Computed values

1. InCu2Tb2 (P4/mbm): DFT (r2SCAN) reflectance (450 nm) 46 %, reflectance (550 nm) 44 %, reflectance (633 nm) 52 %, reflectance (650 nm) 53 %
2. Pt5SrSi3 (Cmcm): DFT (r2SCAN) reflectance (450 nm) 46 %, reflectance (550 nm) 49 %, reflectance (633 nm) 52 %, reflectance (650 nm) 52 %
3. Ni14RuGe (Amm2): DFT (r2SCAN) magnetic moment 0.64 μB per atom
4. Zr2Au3Al2 (C2/m): DFT (r2SCAN) interband ε2 (0.5 eV) 41, interband ε2 (0.75 eV) 37, interband ε2 (1 eV) 33, interband ε2 (1.25 eV) 32, interband ε2 (1.5 eV) 33, interband ε2 (2 eV) 24
5. V6C2N (P-31m): DFT (r2SCAN) (remark: metallic, and in good metals electrons carry most of the heat) bulk over shear modulus 1.86, longitudinal sound speed 8.85 km/s, transverse sound speed 4.95 km/s, mean sound speed 5.51 km/s, Debye temperature 747 K, minimum lattice thermal conductivity 2.2 W/(m K)
6. Ga2In2Au4Sr3 (P-3m1): DFT (r2SCAN) mean Bader charge (Sr) 1.42 e, mean Bader charge (Au) -1.24 e, mean Bader charge (In) 0.45 e, mean Bader charge (Ga) -0.11 e
7. SnCaBa (P4/nmm): DFT (r2SCAN) field gradient Vzz (Ba) 4.11 ×10²¹ V/m², field gradient's asymmetry (Ba) 0.00, quadrupole coupling size (Ba) 23.4 MHz, highest NQR line (Ba) 11.7 MHz, field gradient Vzz (Ca) 0.57 ×10²¹ V/m², field gradient's asymmetry (Ca) 0.00
8. InBi3Ba4O12 (Im-3m): DFT (r2SCAN) absorption of a small sphere in water (400 to 700 nm) 5.4 μm²/μm³, absorption of a small sphere in water (700 to 1350 nm) 24 μm²/μm³
9. BaCo6As4 (I4/mmm): DFT (r2SCAN) states at the Fermi level per eV per atom of its element (Ba 5d) 0.18, states at the Fermi level per eV per atom of its element (Co 3d) 0.57, states at the Fermi level per eV per atom of its element (As 4s) 0.028, states at the Fermi level per eV per atom of its element (As 4p) 0.18
10. PtCuSe4 (P2/m): DFT (r2SCAN) permittivity at 633 nm (ε1) 5.8, permittivity at 633 nm (ε2) 17
11. Rh8PdPt2 (C2/m): DFT (r2SCAN) unscreened plasma energy of free electrons 6.93 eV, least unscreened plasma energy over polarisations 6.52 eV, lowest plasmon 8.56 eV, plasmonic quality −ε1/ε2 at 633 nm 1.2, sunlight absorbed by an opaque piece 16 %, daylight through a 10 nm film 12 %
12. Ni2BaSi2 (P4/nmm): DFT (r2SCAN) calculated band gap 0.00 eV
13. SbAs3 (R-3m): r2SCAN+rVV10 reflectance (450 nm) 52 %, reflectance (550 nm) 52 %, reflectance (633 nm) 53 %, reflectance (650 nm) 54 %
14. glaserite-type Na3FeP2O8: r2SCAN+U nearest neighbours (P–O) 1.51 Å, nearest neighbours (Fe–O) 1.99 Å, nearest neighbours (Na–O) 2.30 Å
15. SnInMg14 (P4/mmm): DFT (r2SCAN) absorption of a small sphere in water (400 to 700 nm) 6.7 μm²/μm³, absorption of a small sphere in water (700 to 1350 nm) 1.6 μm²/μm³
16. CaMgZn (P4/nmm): DFT (r2SCAN) colour CIELAB (L*) 90, colour CIELAB (a*) -1, colour CIELAB (b*) 8, colour CIELAB (C*) 9
17. NpCsI6 (R-3m): r2SCAN+rVV10 magnetic moment 0.28 μB per atom
18. Ca2SrBa3S6 (C2/m): r2SCAN+rVV10 elastic constant (C46) 11.4 GPa
19. ZnRuFeV (F-43m): DFT (r2SCAN) states at the Fermi level 0.80 per eV per atom
20. BiMg2CaP (P3m1): r2SCAN+rVV10 bulk modulus 49 GPa
21. Gd3(BO3)S3 (P-1): DFT (r2SCAN) mean Bader charge (Gd) 2.05 e, mean Bader charge (B) 2.40 e, mean Bader charge (O) -1.55 e, mean Bader charge (S) -1.30 e
22. MgCN2 (P63/mmc): DFT (r2SCAN) shear modulus 30.4 GPa, Young's modulus 83.2 GPa, Poisson ratio 0.37, density 2.46 g/cm³, hydrostatic bulk modulus 96.5 GPa, universal anisotropy index 18
23. NpTl2O4 (I4/mmm): r2SCAN+U electrons per atom (filled shells, Tl 6s) 1.8, band centre from the valence band top (filled shells, Tl 6s) -3.54 eV, electrons per atom (filled shells, Tl 6p) 0.5, band centre from the valence band top (filled shells, Tl 6p) -3.21 eV, electrons per atom (filled shells, Np 6d) 1.8, band centre from the valence band top (filled shells, Np 6d) -4.09 eV
24. PtAsP (P21/c): DFT (r2SCAN) field gradient Vzz (As) 8.01 ×10²¹ V/m², field gradient's asymmetry (As) 0.62, quadrupole coupling size (As) 60.2 MHz, highest NQR line (As) 32.0 MHz, field gradient Vzz (P) 3.50 ×10²¹ V/m², field gradient's asymmetry (P) 0.38